DFT results

GGA-PBE gives triclinic Ge2SSe3 (space group P1) a ΔH_mix relative to GeSe2 (Fdd2) and GeS2 (Fdd2) of -0.087 meV per atom.

GGA-PBEsol gives Ge2SeS3 (space group P1) (remark: doubtful: the cell and its end members may not have kept one structure) a ΔH_mix relative to GeSe2 (Fdd2) and GeS2 (Fdd2) of 2.004 meV per atom.